{"compound": "Ti2Pd on top of AlGaN2 (10-10)", "method": "r2SCAN with HSE06 band edges", "remark": "this method failed its lab check", "Schottky barrier height for electrons [eV]": 1.45, "Schottky barrier height for holes [eV]": 2.74}